DFT results

Calculations on the (110) SiSn surface (space group Pnnm) (H-terminated 9.8 Å slab) with HSE06 yield a z_max − z_min of the non-H nuclei in the slab of 9.801 angstrom and a closest contact distance among atoms other than hydrogen of 2.336 angstrom.
Calculations on the (010) SnGe3 surface (space group Imm2) (H-terminated 13.7 Å slab) with r2SCAN yield a z_max − z_min of the non-H nuclei in the slab of 11.17 angstrom and a closest contact distance among atoms other than hydrogen of 2.458 angstrom.
With HSE06, we obtain for the (100) surface of SiGe (space group Pmma) (7.8 Å film, hydrogen-capped) a z_max − z_min of the non-H nuclei in the slab of 5.907 angstrom and a closest contact distance among atoms other than hydrogen of 2.349 angstrom.
Calculations on the (10-11) 4H-Ge surface (space group P6_3/mmc) (H-terminated 7.6 Å slab) with PBEsol yield a z_max − z_min of the non-H nuclei in the slab of 7.243 angstrom and a closest contact distance among atoms other than hydrogen of 2.435 angstrom.